Simulation summary

[BLYP] LiNiP (P4/nmm): D(E) averaged from about 0.2 eV below to about 0.2 eV above E_F = 0.690 states/eV per atom
[PET-OMat-S (machine-learned potential)] In4Sb3Bi (Cm): ΔH_f = -0.1 eV atom⁻¹
[DFT (PBE)] MgZnO2 (R-3m), +1.2% uniaxial strain along [0001]: lowest zone-center optical phonon frequency (negative if imaginary) = 145.1 cm^-1, one-third of the trace of the high-frequency dielectric tensor = 4.085
[MACE-MPA-0 (machine-learned potential)] trigonal Ta3Nb4WC4 (P3m1, trigonal): G_Hill = 111.7 GPa, modulus of elasticity (Hill average) = 295.2 GPa, c11 = 459.4 GPa, c12 = 179.0 GPa, c13 = 179.0 GPa, c33 = 483.1 GPa
[optB88-vdW] rhombohedral bismuth triselenide, +1% biaxial strain in the (0001) plane: energy relative to the unstrained structure = 1.439 meV atom⁻¹, avg. in-plane stress (+ = tension) = 0.754 GPa
[DFT (r2SCAN)] ReSSe, two-dimensional crystal (remark: doubtful: the run may have ended in a false, metastable or unconverged electronic or spin state): D(E) averaged from about 0.2 eV below to about 0.2 eV above E_F = 0.974 states/eV per atom, mean 2D Young's modulus = 57.00 N/m
[PBE0] tetragonal BaCaHf2O6 (P4mm, tetragonal), P4mm order with 33% unlike pairs: calculated VBM–CBM gap = 5.9 eV
[DFT (PBE)] Pr2Mn2RuIn9 (Cmcm): average volume per atom = 23 Å³ per atom
[B3PW91] tetragonal SnSiGe2 (I-42d, tetragonal): calculated VBM–CBM gap = 1.1 eV
[DFT (PBEsol)] monoclinic Ge7Si5 (Cm, monoclinic), -2.4% biaxial strain in the (001) plane: distance from Ge to its farthest first-shell neighbor = 2.450 Å, out-of-plane strain normal to (001) = 1.589 %
[DFT (PBE)] cubic GeHfO3 (Pm-3m, cubic), on the lattice of GeTiO3: calculated VBM–CBM gap = 1.8 eV
[PET-OMat-S+D3(BJ) (machine-learned potential)] monoclinic MgZn7O8 (Cm, monoclinic), +1% uniaxial strain along [100]: average volume per atom = 12 Å³ per atom